Calculated properties

AuNi6Ir (space group P4/mmm); PBEsol; density 13.16 g/cm³; mean distance to the nearest neighbour 2.513 Å; lattice constant a 3.601 Å; lattice constant c 7.217 Å; mean distance from the Ir site to its 12 nearest neighbours 2.517 Å
ZrTaSn2S8 (space group P2/m), -1.2% biaxial strain in the (100) plane; rev-vdW-DF2; volume 22.1 Å³ per atom
V2TeSe6 (space group P-31m), fixed Sn2TeSe6 cell; rev-vdW-DF2; net moment 0.24 μB per atom
In4Al2P3As3 (space group P3m1); GAM; mean electron mass 0.06 electron masses
Nb2Co2SiGe (space group P-4m2), +2.4% uniaxial strain along [001], other dimensions held; MS-PBEl (remark: doubtful); mean electron mass 0.23 electron masses
In2Sc5N7 (space group C2/m), 38% unlike-species pairs, C2/m ordering; r2SCAN; energy of formation -1.54 eV per atom
ZrAs2O6F2 (space group P-3m1), uniaxial [0001] strain of +1.2%; HSE06+D3; volume 15.7 Å³ per atom
Zr2HfBa3As6 (space group C2/m); r2SCAN+SOC; calculated band gap 0.00 eV